Calculated properties

- FeCoB (Pbcm, #57): DFT (PBE) length of lattice vector a 5.026 Å, cell parameter along the b axis 5.031 Å, length of lattice vector c 4.204 Å, mass density 7.846 g/cm3, average nearest-neighbour interatomic distance 2.132 Å, minimum first-shell distance around B 2.102 Å
- CuHP<sub>2</sub>O<sub>6</sub> (R32, #155): DFT (PBEsol) V/N 7.4 Å³/atom
- K<sub>3</sub>ClI<sub>2</sub> (P-3m1, #164), +1.2% biaxial strain in the (11-20) plane: PBE0 calculated VBM–CBM gap 5.42 eV
- Nb<sub>2</sub>TiVSe<sub>8</sub> (C2/m, #12): WC net spin moment 0.18 Bohr magnetons per atom